First-principles data

| Crystal | System | Functional | Remark | Result |
|---|---|---|---|---|
| amorphous Ga-Zn oxide (Ga:Zn = 5:1) | Zn atom (neighbours O at 1.97, 1.98, 2.12 and 2.17 Å; H at 1.72 Å; nearest metal Ga at 2.69 Å; 1.72 Å from the defect) at an O vacancy holding one H (charge -1; as H on metal; the missing O was bonded to 2 Ga and 1 Zn; nearest metals Ga at 1.6 Å, Ga at 1.6 Å, Zn at 2.3 Å, Ga at 2.9 Å and Ga at 3.1 Å) | r²SCAN | such values missed their lab check; a learned potential made the glass; metals trap two of the electrons | ⁶⁷Zn C_Q 19.0 MHz; asymmetry parameter of the nuclear quadrupole interaction 0.86 |
| amorphous In-Ga oxide (In:Ga = 3:1) | In atom (bonded to 5 O and 1 H; to 5 O without the defect; 2.03 Å from the defect) at interstitial H (charge -1; as H on metal; nearest metals In at 1.9 Å, In at 2.0 Å, Ga at 2.7 Å, In at 3.2 Å and In at 3.2 Å) | r²SCAN | such values missed their lab check, which had only other elements; a learned potential made the glass; usually not the lowest form at this charge; includes a lasting rearrangement of the glass | C_Q(¹¹⁵In) -253 MHz; asymmetry parameter of the nuclear quadrupole interaction 0.71 |
| reaction Al(C2H5)2(dmap)* → Al(C2H5)(dmap)* + C2H5* on Al-terminated θ-CuAl2(001) | dmap: 1-dimethylamino-2-propoxide | harmonic transition-state theory on optB88-vdW//rev-vdW-DF2 | the same calculation in rev-vdW-DF2 missed its lab check on barriers | lg(k_fwd/s⁻¹) at 200 °C 7.4; lg(k_fwd/s⁻¹) at 300 °C 8.3; lg(k_fwd/s⁻¹) at 400 °C 8.9; log10 k_b (s⁻¹ per site, unit coverages) at 300 °C 6.2 |
| vapor-phase ligand metathesis of Hf(CH3O)4 with Zn(C2H5)2 giving Hf(C2H5)(CH3O)3 and Zn(C2H5)(CH3O) | - | r²SCAN-D4//ωB97X-D3(BJ) | not checked against measurements | H(products) − H(reactants) at 298 K 103.9 kJ/mol |